Pd2Al3 [P-3m1], free-standing 1.9 nm thick (10-10) film, 16 atomic layers, both faces Al-terminated, 300 K, current along [0001]; PBEsol + non-self-consistent spin-orbit coupling on rescaled r2SCAN geometries (remark: not checked against measurements); ballistic-limit G/W (chemical potential shift Δμ = -0.2 eV) 8.94 G₀/nm; ballistic-limit G/W (chemical potential shift Δμ = -0.1 eV) 8.44 G₀/nm; ballistic-limit G/W (chemical potential shift Δμ = +0.1 eV) 8.21 G₀/nm; ballistic-limit G/W (chemical potential shift Δμ = +0.2 eV) 8.84 G₀/nm
WN [Pm-3m, #221], interstitial vanadium diffusion; r2SCAN; net atomic charge of V from Bader analysis, lowest-energy state 1.57 e; V magnetic moment in the lowest-energy configuration 1.35 μ_B; ground-state relaxation volume 6.6 Å³; d$_{min}$(V-N) in the lowest-energy configuration 2.07 angstrom